{"formula": "ZrO2", "sg": "Pca2_1, no. 29", "case": "polar orthorhombic, shortest axis b and longest a, tensile loading along [001] with the other five stress components relaxed", "xc": "DFT (r2SCAN)", "shortest Zr–O bond length at peak stress among bonds present in the unstrained crystal [Å]": 2.02, "largest separation of initially neighbouring zirconium and oxygen atoms at the highest stress reached [Å]": 2.37, "min. O-O distance at max. stress (neighbors defined at zero strain) [Å]": 2.76, "largest separation of initially neighboring oxygen atoms at the highest stress reached [Å]": 2.76}